First-principles data

| Formula | Symmetry | System | Functional | Remark | Effective mass of electrons [mₑ] |
|---|---|---|---|---|---|
| beta-gallium(II) sulfide | P6₃/mmc | freestanding sheet, layer count 4 | DFT (LDA) | - | 0.43 |
| Cr₂ICl₂Br₃ | - | freestanding sheet | RPBE+U | doubtful | 4.38 |